First-principles data

DFT (r2SCAN) gives Ca₂CuGe₃ [No. 69] a lightness in the CIE L*a*b* color space of 74, an a* value of -2, a CIE b* of -2 and a chroma C* of 3.
DFT (r2SCAN) gives CaYAgAu [No. 216] a lightness in the CIE L*a*b* color space of 67, an a* value of 17, a CIE b* of 3 and a chroma C* of 17.